* hydroxylated hexagonal La2O3(0001), with 10.0 OH per nm², N atom (in C8H24N4Ta; bonded to 2 C and Ta; accepting an H bond from O; one of 4 alike) of the adsorbed product of the step O-H* + Ta(NMe2)5 → O-Ta(NMe2)4* + HNMe2, coverage 0.83 per nm²: r²SCAN on r²SCAN+rVV10 geometries (remark: one of several forms of this termination; the surface is metastable, as it has a lower form; the product may have lower forms; a little less sure, as it converged slowly) Bader charge on N in the core-hole state, including the charge of the hole -1.20 e, change in adsorbate Bader electron population from the ground state to the core-hole state (overestimates electron transfer) 0.16